formula, symmetry, experiment, method, E_form [eV per atom]
LaSbAs2, Cm, -, r2SCAN+rVV10, -0.92
LiMg2CoFeS5, C2, -, r²SCAN, -1.10
V2MoSe6, P-31m, -, r2SCAN+rVV10, -0.72
alpha-boron, -, "B (amorphous): formation enthalpy = 0.039 eV/atom (298.15 K, relative to beta crystalline boron)", r²SCAN, 0.00
Hf3WN6, R3, -, r²SCAN, -1.47
Mg3GeO5, R-3m, -, r²SCAN, -2.65
TiAsO3, Pmm2, -, r2SCAN+U+rVV10, -2.27
MoMn2C2, Cmcm, -, r²SCAN, 0.05
Li5AsO, P21/m, -, r2SCAN+rVV10, -1.30
Fe5Ga3O12, Cm, -, r2SCAN+U, -1.85
MnTiN, P4/nmm, -, r²SCAN, -1.26
RhMo2Te4, P-1, -, HSE06+D3, -0.36